DFT results

compound; symmetry; case; method; density of states within about 0.4 eV of the Fermi energy [states/eV per atom]
ordered La4Ge2.5Sn0.5; I-4; neutral Ge_{i}, cell size N_atoms = 28; DFT (PBEsol); 0.654
V5RhPt4; P4/mmm; -; BEEF-vdW; 0.960